Simulation summary

AM05 run on Se (space group No. 152), neutral selenium vacancy, calculated in a cell of 27 atoms finished: calculated occupied-unoccupied gap = 0.000 eV
LDA run on MoSeTe (space group P63mc), neutral Se vacancy, 24-atom cell finished: calculated occupied-unoccupied gap = 0.036 eV